Q: What does r2SCAN+D3(BJ) give for a tellurium-for-sulfur substitution (site 2 of 2) in Ag<sub>2</sub>B<sub>2</sub>S<sub>3</sub>Se (#5) (sublattice concentration 1/12) (remark: doubtful: it includes the strain energy of another functional's geometry)?
A: The substitution energy E<sub>sub</sub> is 1.5 eV.

Q: What does GGA-PBEsol give for a lutetium-for-scandium substitution in ScO<sub>2</sub> (scandium dioxide) (#12) (sublattice concentration 1/8)?
A: The calculated largest energy gap near the Fermi level is 3.413 eV and the calculated energy of the lowest unoccupied state relative to the highest occupied state is 3.413 eV.

Task: estimate the HSE06 result for Nb<sub>2</sub>WMo<sub>8</sub> (#12).
Answer: calculated E<sub>g</sub> 0.0 eV

Task: estimate the r2SCAN+D3(BJ) result for a neutral selenium vacancy (site 1 of 6) in TaPt<sub>3</sub>Se<sub>6</sub>Te<sub>2</sub> (#156) (36 atoms per supercell).
Answer: near-Fermi-level density of states (DOS, window half-width ≈ 0.4 eV) 0.296 states/eV per atom

Q: What does PET-MAD-S 1.6 (machine-learned potential) give for MgLaCuAsP (Cm)?
A: The polycrystalline transverse sound velocity is 2.847 km/s and the Debye temperature from elastic constants is 338.6 K.

Task: estimate the optPBE-vdW result for a tin-for-zirconium substitution (6-fold site) in Zr<sub>3</sub>AlN<sub>2</sub> (#194) (sublattice concentration 1/24) (remark: doubtful: the cell's symmetry or starting geometry may have kept it from a lower structure).
Answer: substitution energy E<sub>sub</sub> 6.7 eV

Q: What does r²SCAN give for the (101) face of Zr<sub>4</sub>AuAs (#124) (6.3 Å slab)?
A: The workfunction is 3.6 eV.

Q: What does mBJ give for a zinc-for-boron substitution in LiBaBO<sub>3</sub> (#14) (doped with 25% zinc)?
A: The calculated largest energy gap near the Fermi level is 4.023 eV and the calculated energy of the lowest unoccupied state relative to the highest occupied state is 1.773 eV.

Task: estimate the GGA-PBEsol result for Y<sub>6</sub>Co<sub>3</sub>PdAu<sub>2</sub>C<sub>3</sub> (#12).
Answer: atomic volume 17 A^3/atom

Task: estimate the r²SCAN result for a (110)-oriented film of ScPtAgIn (ca. 12 Å thick, outermost silver exchanged for lithium).
Answer: workfunction 3.2 eV

Task: estimate the HSE06 result for LiMgAs (F-43m).
Answer: polycrystalline longitudinal elastic wave velocity v<sub>l</sub> 5.870 km/s, polycrystalline transverse sound velocity 3.637 km/s and Debye temperature from elastic constants 443.8 K

Q: What does r2SCAN+rVV10 give for neutral antisite silicon on the cobalt sublattice in Co<sub>3</sub>Al<sub>3</sub>Si (#166) (28 atoms per supercell)?
A: The near-Fermi-level density of states (DOS, window half-width ≈ 0.4 eV) is 0.408 states/eV per atom, the spin polarization around the Fermi energy is 3.36 %, the net spin magnetization integrated over the cell is 4.284 Bohr magnetons and the maximum local spin moment is 0.563 Bohr magnetons.

Task: estimate the HSE06 result for an arsenic-for-gold substitution in Nb<sub>3</sub>Au<sub>2</sub> (#139) (sublattice concentration 1/10).
Answer: near-Fermi-level density of states (DOS, window half-width ≈ 0.4 eV) 0.447 states/eV per atom

Task: estimate the LDA result for H<sub>4</sub>MnPO<sub>5</sub>F (#2).
Answer: maximum local spin moment 4.823 Bohr magnetons

Q: What does PET-OMAD-S (machine-learned potential) give for a neutral zinc vacancy (site 2 of 3) in Cd<sub>3</sub>Zn<sub>3</sub>S<sub>2</sub>Se<sub>4</sub> (#6) (24-site supercell, all Δμ = 0 relative to the elemental phases)?
A: The formation energy E<sub>f</sub> is 3.4 eV.

Task: estimate the SCAN+rVV10 result for NbVB (#139).
Answer: near-Fermi-level density of states (DOS, window half-width ≈ 0.2 eV) 0.445 states/eV per atom

Q: What does optB88-vdW give for a tin-for-yttrium substitution in YAP (yttrium orthoaluminate) (sublattice concentration 1/8)?
A: The net spin magnetization integrated over the cell is 1 Bohr magnetons and the maximum local spin moment is 0.349 Bohr magnetons.

Task: estimate the HSE12s result for HfGeO4 (I41/amd).
Answer: calculated min. direct gap 6.709 eV

Q: What does HISS give for a neutral O vacancy (site 1 of 4) in MgZrTa2O8 (P2) (24-atom cell)?
A: The calculated largest energy gap near the Fermi level is 3.448 eV and the calculated energy of the lowest unoccupied state relative to the highest occupied state is 2.521 eV.

Q: What does GGA-PBEsol give for the (100) face of Hg<sub>5</sub>S<sub>3</sub>Se<sub>2</sub> (#5) (9.5 Å slab)?
A: The average nearest-neighbor distance ⟨d<sub>NN</sub>⟩ is 2.440 Å, the geometric slab thickness excluding atomic radii is 9.328 Å and the shortest interatomic distance is 2.317 Å.

Q: What does GGA-PBEsol give for Mg<sub>3</sub>PtAu<sub>2</sub> (#123)?
A: The near-Fermi-level density of states (DOS, window half-width ≈ 0.2 eV) is 0.318 states/eV per atom.

Q: What does r²SCAN give for Sc<sub>2</sub>V<sub>3</sub>O<sub>8</sub> (#12)?
A: The shortest interatomic distance is 1.912 Å.

Task: estimate the HISS result for the (100) surface of CoMnS3 (P21/m) (11.3 Å film).
Answer: calculated E<sub>g</sub> 0.0 eV

Task: estimate the r²SCAN result for CuMnTe<sub>2</sub> (#115).
Answer: a 4.279 Å and c 6.059 Å

Q: What does HSE06 give for the (110) face of Rh<sub>3</sub>PtAl<sub>4</sub> (#123) (8.3 Å slab) (remark: doubtful: it includes the strain energy of another functional's geometry)?
A: The specific surface energy is 1.9 J/m^2.

Task: estimate the HSEsol result for the (101) face of Zr<sub>5</sub>AlPb<sub>2</sub> (#140) (12.3 Å slab).
Answer: calculated E<sub>g</sub> 0.0 eV

Task: estimate the AM05 result for Ge substituting for Sn in α-SnO (P4/nmm) (1 in 16).
Answer: near-Fermi-level density of states (DOS, window half-width ≈ 0.4 eV) 0.056 states/eV per atom

Q: What does MACE-MPA-0 (machine-learned potential) give for a lead-for-copper substitution (6-fold site) in CaCu<sub>4</sub>P<sub>2</sub> (#166) (sublattice concentration 1/16)?
A: The substitution energy E<sub>sub</sub> is 2.6 eV.

Task: estimate the GGA-PBEsol result for a platinum-for-iridium substitution (14-fold site) in Sc<sub>2</sub>Ir<sub>5</sub>P<sub>2</sub> (#123) (sublattice concentration 1/20).
Answer: near-Fermi-level density of states (DOS, window half-width ≈ 0.4 eV) 0.352 states/eV per atom

Q: What does MACE-MPA-0 (machine-learned potential) give for MnFe<sub>2</sub>CoNi<sub>2</sub> (#123)?
A: The E<sub>form</sub> is 0.0 eV per atom.

Q: What does MACE-MPA-0 (machine-learned potential) give for MnSn<sub>4</sub>Se<sub>5</sub> (#79)?
A: The bulk modulus is 42 GPa.

Task: estimate the r²SCAN result for a neutral oxygen vacancy (site 2 of 3) in SrCaAl<sub>4</sub>O<sub>8</sub> (#44) (42-site supercell, all Δμ = 0 relative to the elemental phases).
Answer: formation energy E<sub>f</sub> 6.4 eV